Simulation summary

formula & theory & remark & result \\
\hline
Mo(CH$_2$CHCHCH$_2$)* on Mo(110) & rev-vdW-DF2 & - & shortest bond between an Mo atom of the adsorbate and an Mo atom of the surface 2.39 Å; d$_{min}$(C–Mo), adsorbate C to surface Mo 2.17 Å; d$_{min}$(H–Mo), adsorbate H to surface Mo 2.10 Å; molybdenum–carbon bond length in the adsorbate 2.38 Å; molybdenum–hydrogen bond length in the adsorbate 2.08 Å; d$_{max}$(C-C) within the adsorbate 1.49 Å \\
MoOBr2 adsorbed on Mo/N-terminated β-Mo2N(001) & rev-vdW-DF2 & some starts fell apart, so it may be short-lived & shortest bond between an Mo atom of the adsorbate and an Mo atom of the surface 2.71 Å; d$_{min}$(Br–Mo), adsorbate Br to surface Mo 2.69 Å; d$_{min}$(O–Mo), adsorbate O to surface Mo 2.03 Å; molybdenum–bromine bond length in the adsorbate 2.53 Å; molybdenum–oxygen bond length in the adsorbate 1.79 Å \\